(010)-oriented CaIr₂B₂ surface (Fddd, No. 70), film thickness 4.6 Å | vdW-DF-cx (remark: doubtful: it includes the strain energy of another functional's geometry) | surface energy σ: 2.17 J/m²
ordered YTe₀.₅Se₀.₅ (R3m, No. 160), P incorporated on the Se sublattice, 1-in-7 replacement | r²SCAN+D3(BJ)+SOC | average DOS within approximately ±0.4 eV of the Fermi level: 0.277 states/eV per atom
Fe₃Ni (Pm3̄n, No. 223), Pt incorporated on the Ni sublattice, 25% Pt-doped | DFT-r2SCAN | unit-cell parameter a: 4.584 Å | average bond length at the dopant site (12 nearest neighbors): 2.608 Å | lattice volume change on a per-atom basis: 3.243 %
(010)-oriented Ga₃AlBAs₅ surface (Cm, No. 8), film thickness 7.7 Å | sX-LDA | electron affinity χ: 4.31 eV
CaPtPdGa₂ (I4̄m2, No. 119), neutral Ca vacancy defect, 25-site supercell, all Δμ = 0 relative to the elemental phases | SCAN+rVV10 | E_form: 3.40 eV
TiSn₃S₃Se₅ (Pm, No. 6) | r²SCAN+D3(BJ) | mean atomic volume: 24.3 Å³/atom
Ga₄Al₂PAs₅ (R3, No. 146), Ge incorporated on the P sublattice, 1-in-4 replacement | DFT-HSE06 (remark: doubtful: it includes the strain energy of another functional's geometry) | substitution energy: 1.90 eV
FeIrCo4 (Pmmm) | SevenNet-l3i5 (machine-learned potential) (remark: not the ground state) | arithmetic mean of the Voigt and Reuss shear moduli: 104.4 GPa | Young's modulus (Voigt–Reuss–Hill average): 263.7 GPa | Poisson's ratio (Hill): 0.263 | isotropic aggregate V_P: 5.251 km/s | transverse elastic wave velocity in the polycrystal: 2.976 km/s | θ_D from the mean sound velocity: 438.2 K
CaPd2Zn2 (I4/mmm), (100) surface, 4.1 Å film | DFT-PBEsol | surface energy σ: 1.11 J/m²
(001)-oriented V₁₁Fe surface (Immm, No. 71), film thickness 18.6 Å | BEEF-vdW | average DOS within approximately ±0.2 eV of the Fermi level: 1.370 states/eV per atom
(100)-oriented Fe₅Ga surface (Cmmm, No. 65), film thickness 3.9 Å | DFT-PBEsol | average DOS within approximately ±0.2 eV of the Fermi level: 1.010 states/eV per atom | spin polarization around the Fermi energy: -32.92 % | largest local magnetic moment (spin contribution): 2.538 Bohr magnetons
PbBrI (R-3m), Cl substituting for I, 1 in 8 | DD-PBE0 | calculated largest eigenvalue gap in the neighborhood of the Fermi level: 3.327 eV | calculated gap between the highest occupied and lowest unoccupied levels: 3.327 eV
Y₂BiO₂ (I4/mmm, No. 139), Cd incorporated on the Y sublattice, 10% Cd-doped | BEEF-vdW | average DOS within approximately ±0.4 eV of the Fermi level: 0.151 states/eV per atom
ZrCr2Al4 (I4/mmm), (101) surface, 3.9 Å film | DFT-r2SCAN | mean nearest-neighbour distance: 2.430 Å | slab thickness between the outermost nuclei: 2.505 Å | minimum distance between any two atoms: 1.851 Å
(110)-oriented RuPt₄Pd surface (P4/mmm, No. 123), film thickness 3.9 Å | r²SCAN+D3(BJ) | calculated energy gap: 0.00 eV
(100)-oriented AlB₂P₂As surface (I4̄m2, No. 119), film thickness 3.4 Å | HSE12 | calculated energy gap: 2.16 eV